Formula & Symmetry & Case & expt. & Theory & Remark & Theoretical minimum direct energy gap [eV] \\
\hline
ZrSnS4 & P-3m1 & - & - & HSE06@PBE & - & 2.497 \\
4H-ZnS & P6_3mc & -4.5% biaxial strain in the (0001) plane, other dimensions held & unstrained ZnS (4H, P63mc): band gap = 3.85 eV & HSE06@PBE & - & 3.478 \\
LiAlH4 & I4_1/a & +1% uniaxial strain along [001] & - & HSE06@PBE & - & 4.884 \\
TlAlH4 & I4/mcm & +3% biaxial strain in the (001) plane & - & HSE & - & 0.860 \\
Pt3ZnO6 & Cmmm & - & - & HSE06@PBE & - & 1.340 \\
MoSeTe & P6_3mc & - & - & GW (G0W0@LDA) & doubtful & 1.435 \\
SrAl2TiO6 & R32 & - & - & r²SCAN & - & 2.200 \\
ordered ZrS1.5Se0.5 & P3m1 & - & - & rev-vdW-DF2 & - & 0.973 \\